Simulation summary

| formula | symmetry | case | functional | remark | result |
|---|---|---|---|---|---|
| orthorhombic ordered Sn₀.₁₂₅Si₀.₃₇₅Ge₀.₅ | Pmm2 | neutral vacant germanium site (Va_Ge) (next to 2 Si and 2 Sn), 32-atom cell | PBEsol | - | average displacement of first-nearest-neighbor atoms away from the defect site -0.373 angstrom; greatest distance moved by any host atom 0.556 angstrom |
| Tl3AsSe2S | Cm | (010) surface, 9.6 Å film | r2SCAN | - | CBM depth below vacuum 3.23 eV |
| trigonal CrMoN₂ | P-3m1 | - | PBE | - | cell volume per atom 9.1 Å^3/atom |
| HfTa3C4 | Pm-3m | neutral Ta vacancy, 32-atom cell | PBEsol | doubtful | electronic density of states near the Fermi level (within about 0.4 eV) 0.254 states/eV per atom |